Calculated properties

formula & space group & system & functional & remark & result \\
\hline
Sr$_{4}$Cu$_{2}$O$_{7}$ & No. 65 & - & DD-r2SCANH with spin-orbit coupling & - & calculated band gap 2.9 eV \\
NdPd3Se4 & Pm-3n & - & r2SCAN & - & bulk modulus 95 GPa \\
As$_{2}$S$_{5}$ & No. 56 & (102) face & r2SCAN & perhaps lowered by a distortion & surface energy 0.1 J/m2 \\
RbAu$_{3}$Al$_{4}$ & No. 123 & - & r2SCAN & - & volume 22 Å³/atom \\
Sr$_{2}$CaMoO$_{6}$ & No. 14 & (11$\bar{1}$) face & r2SCAN & - & surface energy 1.0 J/m2 \\
Na$_{2}$UTeO$_{7}$ & No. 74 & - & r2SCAN & - & formation energy -2.2 eV/atom \\
Cr$_{3}$IrN & No. 221 & - & r2SCAN & - & depth of absorption at 30.4 nm by TDDFT 21.1 nm; depth of absorption at 58.4 nm by TDDFT 5.1 nm; reflectance at 30.4 nm by TDDFT 0.58 %; reflectance at 58.4 nm by TDDFT 26.0 % \\
Mg$_{2}$CdZn$_{2}$Se$_{5}$ & No. 44 & - & r2SCAN+rVV10 & - & shear modulus 20 GPa; Young's modulus 55 GPa \\
CaBi$_{2}$Ta$_{2}$O$_{9}$ & No. 36 & - & HSE06 & - & calculated least direct gap 4.30 eV \\
Cd$_{2}$Ge$_{7}$O$_{16}$ & No. 117 & - & HSE06 & - & magnetic moment 0.0 μB/atom \\
HfAl$_{2}$ & No. 227 & - & r2SCAN & - & shear modulus 107 GPa; Young's modulus 250 GPa \\
Hg$_{2}$Cd$_{2}$ZnTe$_{5}$ & No. 5 & - & MPB, on r2SCAN with the gap of HSE06 & - & least pitch of two waveguides at 1550 nm 1154 nm \\
Y$_{2}$BeO$_{4}$ & No. 62 & temperature: 300 & Boltzmann equation in PET-MAD, on a structure that the potential relaxed and DFT didn't & - & mean width of the phonons, as a share of their frequency, at 300 K by the Boltzmann equation in a learned potential 11.20 % \\
Zr2NbC3 & P-3m1 & - & r2SCAN & - & bulk modulus 258 GPa \\
HfZr2Ni & Cmcm & - & r2SCAN & - & shear modulus 39 GPa; Young's modulus 104 GPa \\
D022 TaAl$_{3}$ & - & - & r2SCAN, intrinsic part, bands filled at 300 K & - & spin Hall conductivity in r2SCAN with the spin along its own flow 79 ħ/e S/cm; spin Hall conductivity in r2SCAN 40 ħ/e S/cm \\